crystal; symmetry; method; formation energy per atom [eV/atom]
KAcMo2O8; #164; HSE06 hybrid DFT; -2.40